Computed values

- ZrIrPt2 [P4/mmm], Nb substituting for Zr, 1 in 8: r²SCAN substitution energy 1.29 eV
- Pb3Sn2S4Se [C2], Cu substituting for Pb (site 3 of 3), 1 in 15: PET-MAD-S 1.6 (machine-learned potential) substitution energy 0.95 eV
- Zr3GeO8 [Fmm2], point defect H_O (4-fold site), 1 in 16: TM (remark: doubtful: it includes the strain energy of another functional's geometry) substitution energy 5.36 eV
- half-Heusler NiMgSb [F-43m], point defect Ag_Mg, 1 in 8: BLYP (remark: doubtful: it includes the strain energy of another functional's geometry) substitution energy 1.48 eV
- Al2La3Mg [P4/mmm], point defect Ni_Al, 1 in 8: LDA (remark: doubtful: it includes the strain energy of another functional's geometry) substitution energy 0.37 eV
- In2AgMnTe4 [I-42m], point defect Fe_Mn, 1 in 4: PBEsol substitution energy 0.26 eV
- Li2AgTlCl6 [R3], In substituting for Tl, 1 in 4: OFR2 (remark: doubtful: it includes the strain energy of another functional's geometry) substitution energy -1.83 eV
- ZrHf4S5Se5 [P3m1], point defect Te_S (site 2 of 5), 1 in 15: r2SCAN+D3(BJ) substitution energy 1.39 eV
- Pb3O4 [Pbam], point defect Mg_Pb (site 1 of 2), 1 in 12: LAK (remark: doubtful: it includes the strain energy of another functional's geometry) substitution energy -0.61 eV
- In3Cu2Ag7 [Pm], point defect Cd_In (12-fold site), 1 in 9: PBEsol substitution energy 0.04 eV
- MoZr3HfC5 [R3m], point defect B_C (site 3 of 5), 1 in 15: HSE06 substitution energy 1.33 eV
- NbCa5N4F2 [Amm2], point defect Sb_Nb, 1 in 4: optPBE-vdW (remark: doubtful: it includes the strain energy of another functional's geometry) substitution energy 4.34 eV